We ran HISS on a +2 charged peroxide defect (self-trapped holes) in melt-quenched amorphous InGaZnO4 (3 K/ps) (on atoms within a few angstroms of one oxygen site at the valence band top, originally bonded to gallium at 1.80 Å and zinc at 1.91 and 1.98 Å) (remark: a learned potential made the glass; not checked against measurements, and a related check on crystals missed; a single hole may be bound too weakly; one site in one model) and found that its correlation energy U including structural relaxation is -0.39 eV.